DFT results

| Compound | Case | Theory | Remark | E_sol(TS) of the lowest-barrier hop, ref. bulk Bi [eV] |
|---|---|---|---|---|
| an extra Bi atom in amorphous W39Si23N38 | relaxed from the largest voids, mean over sites | RPBE on r2SCAN geometries | the same calculation in r2SCAN missed its lab check; a learned potential made the glass; an estimate, as the glass settled further at some sites; the glass settled further at some sites; single hops understate the barrier to diffusion | 3.88 |